Benchmark for CeS2 (P4/nmm)

### Lattice constant a
| source | value | notes |
|---|---|---|
| lab | 4.09 Å | tetragonal (pseudocubic) |
| PBEsol | 4.005 Å | calculated |
| r²SCAN | 4.136 Å | calculated |